Calculated properties

formula & symmetry & system & method & result \\
\hline
Au2ZnGeS4 & I-42m & on the lattice of Au2ZnSnS4 & PBE0 & calculated band gap 1.04 eV \\
Ge$_4$SSe$_2$Te & Pm & +1.2% axial strain in the [100] direction & rev-vdW-DF2 & hole mass (harmonic mean over directions) 0.721 m_e; energy relative to the unstrained cell 0.216 meV/atom; uniaxial stress, positive in tension 0.228 GPa \\